Within r2SCAN, an O atom (bonded to 2 In and 2 Zn; 3.78 Å from the defect) at interstitial H (charge -1; as a hydroxyl; nearest metals In at 2.6 Å, In at 2.6 Å, Zn at 2.8 Å, In at 2.9 Å and Zn at 3.1 Å) in a-InGaZnO (In:Ga:Zn = 2:1:2) (remark: not checked against measurements; a learned potential made the glass; it may ionize in a larger cell; metals trap two of the electrons, and in HSE06 such forms are almost never as stable as charge +1; without the cell's charged background, about 0.2 eV higher per unit of positive charge; with the core hole its sign may differ) is found to have an O 1s BE shift (initial state only) vs. mean O BE of the defect-free film of -0.40 eV and an O 1s binding energy shift without final-state effects, relative to the same atom in the absence of the defect of -0.01 eV.

the cyclo[CCCHCHCH](a) → CHCHCCCH(a) step on a CoSi₂(110) slab with mixed Co–Si termination was studied in r²SCAN+rVV10//rev-vdW-DF2 (remark: not checked against measurements; the surface itself rearranges), where its ΔE of reaction with adsorbates at infinite separation equals 0.66 eV.

Within r²SCAN with a full core hole, an O atom (neighbours In at 2.08 Å (which has 5 O), In at 2.20 Å (6 O), In at 2.29 Å (5 O), In at 2.45 Å (6 O); 2.32 Å from the defect) at an O vacancy (charge +2; the missing O was bonded to 4 In; nearest metals In at 2.5 Å, In at 2.5 Å, In at 2.5 Å, In at 2.7 Å and In at 3.5 Å) in glassy In₂O₃ (1 eV broadening, energy scale calibrated to ZnO's measured peak) (remark: not checked against measurements; a learned potential made the glass) is found to have an oxygen K-edge photoabsorption cross section at peak 1 of 3 of 0.80 Mb, an O K-edge XAS intensity at the top of peak 2 of 3 (as a cross section) of 0.76 Mb and an O K-edge XANES peak cross-section (peak 3 of 3) of 0.36 Mb.

gaseous Si(CH3)(N(CH3)2)(OCH3)2 was studied in ωB97X-D3(BJ), where its dipole moment equals 0.20 D.

thermal ALD of Ni on Ni(111) from Ni(tmeda)Cl2, then NH3, then H2 (doses: 10 Pa for 2 s then 100 Pa for 10 s then 100 Pa for 10 s, with 5 s purges, tmeda: tetramethylethylenediamine) was studied in a mean-field microkinetic model on RPBE//rev-vdW-DF2 (worse than guessing on published processes) (remark: this model missed its lab check; the model has no sink for the precursor's carbon, so any that stays limits growth; no sign that the precursor is stable; the precursor may be bound too weakly, as this method favours another spin), where its T_max of the ALD window (temperature scan from 50 to 400 °C) equals 325 °C.

The band of the O-H stretch of weakly hydrogen-bonded OH bonded to Si (one mode per cell) at the reacting site after the step O-HfCl3* + Me2NNH2 → O-HfCl2(NHNMe2)* + HCl (earlier: HfCl4 binds at O-H and loses Cl as HCl) on α-cristobalite SiO₂(101) slab bearing 4.9 single silanols (≡Si-OH) per square nanometer of surface (1.6 nm² cell) was studied in r²SCAN+rVV10 (remark: such values missed their lab check in r2SCAN+rVV10; the product may have lower forms), where its ω_harm equals 3777 1/cm and its harmonic wavenumber with deuterium substituted for hydrogen equals 2753 1/cm.

Within LDA, polar orthorhombic (Pca21) HfO2 with Al on 3.12% of the cation sites, Sc on 3.12% of the cation sites and compensating vacancies on 1.56% of the O sites (stress-free, one quasi-random Hf30AlScO63 cell, single domain, axis 1 the long one and 3 along the polarization as counted from fluorite) (remark: not checked against measurements) is found to have an elastic stiffness coefficient c11 (Voigt notation) of 396 GPa, an elastic stiffness coefficient c22 (Voigt notation) of 399 GPa, an elastic stiffness coefficient c33 (Voigt notation) of 377 GPa, an elastic stiffness coefficient c23 (Voigt notation) of 134 GPa, an elastic stiffness coefficient c13 (Voigt notation) of 125 GPa and an elastic stiffness coefficient c12 (Voigt notation) of 161 GPa.

Within r2SCAN, interstitial Sc in Ta4N5 (space group I4/m) is found to have a net Bader charge of scandium of 1.71 e, a μ(Sc) of 0 μ_B, a trace of the relaxation volume tensor of 7.4 Å3 and a nearest Sc–N separation of 2.18 Å.

HMe-amd adsorbed on Al-terminated NiAl(100) (HMe-amd: N,N'-dimethylacetamidine) was studied in detailed balance with unit sticking on rev-vdW-DF2 (remark: this method missed its lab check on binding energies), where its log10(k_des/s⁻¹) at 200 °C equals -13.1, its log10(k_des/s⁻¹) at 300 °C equals -7.3 and its log10(k_des/s⁻¹) at 400 °C equals -3.3.

The Lu(Hf)–S(O) center in monoclinic HfO₂ (charge -1, on the O site with 3 Hf at 2.04 to 2.14 Å) was studied in r2SCAN, where its net Bader charge of one oxygen atom located 3.0 Å from the centre of the defect equals -1.29 e, its net Bader charge of one oxygen atom located 3.3 Å from the centre of the defect equals -1.36 e, its net Bader charge of one oxygen atom located 3.4 Å from the centre of the defect equals -1.37 e, its average Bader charge of 2 O atoms 3.5 Å from the defect center equals -1.35 e, its Bader charge on a single O atom at 3.9 Å from the defect centre, the lower of 2 distinct values there equals -1.36 e and its q_Bader(O) for one atom 3.9 Å from the defect center (higher of 2 distinct values at this distance) equals -1.30 e.

The Ga(Al)–V(Al) center in 2H-AlN (charge -2, spin 1/2, about Cs symmetry) was studied in r²SCAN on HSE06 geometries, where its total spin population on the Al atoms equals 0.00 electrons, its total spin population on the Ga atoms equals 0.00 electrons and its total spin population on the N atoms equals 1.00 electrons.

Within r²SCAN+rVV10, orthorhombic Pca2_1 HfO₂:Sr (3.12% of cation sites) with compensating vacancies on 1.56% and additional uncompensated vacancies on 3.12% of the O sites (stress-free, one quasi-random Hf31SrO61 cell, uniform polarization reversal through the tetragonal structure) (remark: this method missed its lab check; real films switch at far lower fields) is found to have an intrinsic coercive field for forward switching, from the steepest slope of the energy path of 14.8 MV/cm and an intrinsic coercive field from the maximum slope of the switching path, backward of 9.2 MV/cm.

Within RPBE ΔSCF on r²SCAN+rVV10 geometries, a Ru atom (bonded to 3 Ti of the surface) of reacted RuO4 (split into Ru (on Ti) and 4 × O (on Ti)) on bare TiN(111), ending in Ti (coverage 1.08 per nm²) (remark: its lab check passed, but had no case like this; its calibration, in a metal, may not carry over; other products may be lower; less sure for a transition metal in a compound) is found to have a Ru 3d5/2 BE (vs. E_F, one-point calibration to experiment) of 278.82 eV.

Al substituting for Co at the coincidence interface of Si-terminated CoSi2(111) with bcc Ta(110) (one solute atom per 1.22 nm², matched at 5:8 surface cells, rotated by 24.7°, Ta strained by 0.5% and -1.5%) was studied in r2SCAN (remark: not checked against measurements; an idealized interface, with no sites tried inside the Ta), where its segregation energy at the most stable site, relative to a substitutional site in bulk CoSi₂ (negative = favorable segregation) equals -0.74 eV.

Within r2SCAN, the N(O)–Si(Al) center in alpha-Al₂O₃ (in its lowest form at each charge) (remark: the supercell may bias an open shell's anisotropy; not checked against measurements) is found to have a lowest eigenvalue of the elastic dipole tensor in charge state +1, with the Fermi level at the VBM (positive for lattice expansion) of -4.7 eV, an elastic dipole tensor, middle principal component, q = +1, E_F at VBM, positive if the defect expands the lattice of -2.2 eV and a P_max(q = +1, E_F = E_VBM), largest eigenvalue of the elastic dipole tensor (positive = expansion) of 5.2 eV.

A top Cu atom (originally bonded to 3 Cl) carrying 2 CH3CN on CuCl(110) (1.60 nm² cell) was studied in r²SCAN+rVV10 (remark: the whole slab distorted, so it may not be the real surface), where its Cu Bader charge equals 0.74 e, its total Bader charge on the ligands equals 0.01 e, its Δz(Cu), outward positive equals 1.64 Å, its shortest copper–surface bond length equals 2.42 Å and its CN of Cu to the surface (remaining bonds, excluding ligands) equals 1.

The point defect Coᵢ in diamond cubic Si (charge 0, spin 1/2, about D3d symmetry, nucleus: Si with 4 Si at 2.33 to 2.36 Å, 4.49 Å from the atom with the most spin, mean of 6 alike) was studied in r²SCAN on HSE06 geometries (remark: not HSE06's ground state), where its atomic spin population (Voronoi partitioning) equals -0.001 electrons.

Within PBEsol, the band of the O-H stretch of OH bonded to Ga (one mode per cell) at the reacting site after the step O-SiH2(NEt2)* + H2O → O-SiH2(OH)* + HNEt2 (earlier: SiH2(NEt2)2 binds at O-H and loses NEt2 as HNEt2) on amorphous InGaZnO₄ slab bearing 6.9 OH per square nanometer of surface (1.2 nm² cell) (remark: not checked against measurements; one small patch, and a learned potential made the glass; the product may have lower forms) is found to have an out-of-plane IR intensity per cell of 2.8 km/mol.

a single titanium adatom at a close-packed step of Ta(110) was studied in transition-state theory on RPBE with PBEsol's prefactor (remark: the same calculation in r2SCAN+rVV10 missed its lab check on barriers; functionals disagree on its spin), where its step-edge diffusion hop rate per path along the lower side of the step at 25 °C equals 9.2e+06 s⁻¹, its step-edge diffusion hop rate per path along the lower side of the step at 100 °C equals 1.2e+08 s⁻¹, its step-edge diffusion hop rate per path along the lower side of the step at 250 °C equals 2.2e+09 s⁻¹ and its step-edge diffusion hop rate per path along the lower side of the step at 400 °C equals 1.1e+10 s⁻¹.

Within ωB97M-V//ωB97X-D3(BJ), gaseous ScCl2(PH3) (name: dichloro(phosphine)scandium) (remark: not checked against measurements) is found to have an adiabatic electron affinity (optimised anion fragmented but still loosely held together) of 0.80 eV.

Within r2SCAN, an O atom (bonded to 1 In and 2 Ga; 2.91 Å from the defect) at an O vacancy holding two H (charge +2; as one H on metal and a hydroxyl; the missing O was bonded to 3 Ga; nearest metals Ga at 1.9 Å, Ga at 2.0 Å, Ga at 2.4 Å, In at 3.3 Å and Ga at 3.3 Å) in indium gallium oxide (amorphous, 1 In per 1 Ga) (remark: such values missed their lab check; a learned potential made the glass) is found to have a ¹⁷O quadrupole coupling constant (C_Q) of 5.88 MHz and a η (EFG) of 0.77.

The Ca(Ga)–S(N) center in wurtzite GaN (space group P6₃mc) (charge +1, spin 1/2, about Cs symmetry, nucleus: Ga with 4 N at 1.92 to 1.95 Å, 1.95 Å from the atom with the most spin, mean of 2 alike) was studied in r²SCAN on HSE06 geometries (remark: the isotropic part lacks core polarization; in a test radical the isotropic part was over 25% off the all-electron value), where its Fermi contact term for ⁶⁹Ga equals -90.7 MHz and its ⁶⁹Ga anisotropic hyperfine parameter b (A∥ = a + 2b) equals 1.90 MHz.

Within RPBE//rev-vdW-DF2, the reaction Rh(EtCp)(chd)* → Rh(cyclo[CH2CHCHCHCHCH])(EtCp)* + H* on Rh(111) precovered with 1.3 (EtCp) per nm² (1.57 nm² cell, chd: 1,3-cyclohexadiene) (remark: any barrier to entering the layer is left out) is found to have a TS energy vs. gas-phase reactant of 1.64 eV.

Within LAK ΔSCF on r²SCAN geometries, a Ga atom (neighbours O at 1.84, 1.89 and 1.92 Å; H at 1.52 Å; nearest metal Zn at 2.87 Å; 1.52 Å from the defect) at an O vacancy holding two H (charge 0; as two H on metals; the missing O was bonded to 3 Ga; nearest metals Ga at 1.9 Å, Ga at 2.1 Å, Ga at 2.6 Å, Ga at 3.0 Å and Ga at 3.4 Å) in gallium zinc oxide (amorphous, 5 Ga per 1 Zn) (remark: not checked against measurements; a learned potential made the glass) is found to have a ΔBE(Ga 2p) relative to the Ga mean in the defect-free film of -0.22 eV.

the H-transfer step from adsorbed CH₃N to the Pt(111) surface, CH₃N* → CH₂N* + H* was studied in harmonic transition-state theory on rev-vdW-DF2 (remark: this method missed its lab check on barriers), where its log₁₀ of the forward rate constant k_f (s⁻¹) at 200 °C equals 1.9, its log₁₀ of the forward rate constant k_f (s⁻¹) at 300 °C equals 3.9, its log₁₀ of the forward rate constant k_f (s⁻¹) at 400 °C equals 5.3 and its log10 of the reverse reaction rate per site in s⁻¹ at unit coverages and 300 °C equals 4.7.

Within r²SCAN+rVV10, the etch step (*NH)(*O)Si(OH)2 + H2O(g) + H2O(g) → (*O)Si(OH)3 + *NH2 + H2O(g) (H2O breaking the Si-N back bond, with a second H2O as the proton's relay; once the site has reacted with 1 H2O) on amorphous Si₂N₂O terminated with 1.7 NH₂, 3.4 OH and 3.4 NH groups per nm² (at the Si that starts bonded to O at 1.62, O at 1.63, O at 1.66 and N at 1.71 Å, whose 1.71 Å bond breaks, 1.18 nm² cell) (remark: not checked against measurements; one patch of a glass that a learned potential made; one site of one small amorphous model; the surface is metastable, as it has a lower form) is found to have a coadsorption energy E_coads of both reactant molecules (negative = bound) of -1.59 eV.

the second TS of Si-O bond breaking in the low-k organosilicate model cluster Si(CH₃)₂(OH)-OSiH₃ by H₂PO₄⁻ in aqueous solution (3 further explicit waters, etchant at 1 mol/L, associative path; at this point: H transfer) was studied in B3LYP-D4/C-PCM, where its internuclear distance of the scissile Si–O bond to the leaving group equals 1.808 Å and its imag. freq. (abs. value) equals 588 1/cm.

gaseous InCl3(NCMe) (name: (acetonitrile)trichloroindium) was studied in G0W0@ωB97X-D3(BJ)//ωB97X-D3(BJ) (remark: not checked against measurements), where its negative of the energy of occupied level 8 relative to vacuum, counted from the highest, degenerate levels grouped equals 17.7 eV, its negative of the energy of occupied level 9 relative to vacuum, counted from the highest, degenerate levels grouped equals 19.2 eV, its negative of the energy of occupied level 10 relative to vacuum, counted from the highest, degenerate levels grouped equals 23.5 eV, its negative of the energy of occupied level 11 relative to vacuum, counted from the highest, degenerate levels grouped equals 24.2 eV, its negative of the energy of occupied level 12 relative to vacuum, counted from the highest, degenerate levels grouped equals 25.3 eV and its negative of the energy of occupied level 13 relative to vacuum, counted from the highest, degenerate levels grouped equals 25.6 eV.

Within HSE06 ΔSCF on r²SCAN+rVV10 geometries, a surface O atom (bonded to 2 H and Ti; donating an H bond to O; 0.1 Å above the adsorbate-free surface's top heavy atom) beside reacted SiH2I2 (split into H2ISi (on O) and I (on Ti)) on hydroxylated anatase TiO₂(001) surface (4.7 terminal OH/nm²) (coverage 0.78 per nm²) (remark: its lab check passed, but had no case like this; the real surface's full reconstruction is left out; other products may be lower) is found to have a BE(O 1s) relative to E_vac of the surface prior to adsorption (single-line experimental calibration) of 539.03 eV and a XPS chemical shift of O 1s from the substrate component of 3.27 eV.

Within r²SCAN + harmonic transition-state theory, Arᵢ migration in ruthenium oxide (RuO₂) (space group P4₂/mnm) (in the fastest direction, along [001], under 1 bar of Ar, as if the solution stayed dilute and no compound formed) (remark: not checked against measurements; run without spin, though r2SCAN would give the crystal moments; the small cell strains the interstitial, raising its energy; reaching this path from the most stable site may cost more) is found to have a log10 P (permeability in atoms/m/s, T = 100 °C) of -112.7, a log10 P (permeability in atoms/m/s, T = 400 °C) of -56.1 and a log10 P (permeability in atoms/m/s, T = 800 °C) of -29.8.

Be on N's site in Nb2N (space group P-31m) (the lowest of the inequivalent sites) was studied in r2SCAN (remark: not checked against measurements), where its E_sol(Be) vs. bulk Be and N₂ equals 4.00 eV.

Cdᵢ migration in titanium carbide (TiC) (space group Fm3̄m) was studied in r2SCAN, where its Bader charge on Cd at the saddle point equals 0.40 e, its magnetic moment of Cd at the transition state equals 0 μ_B, its V_rel (saddle point) equals 27.8 Å3, its minimum Cd-C distance at the transition state equals 1.98 Å and its minimum Cd-Ti distance at the transition state equals 2.26 Å.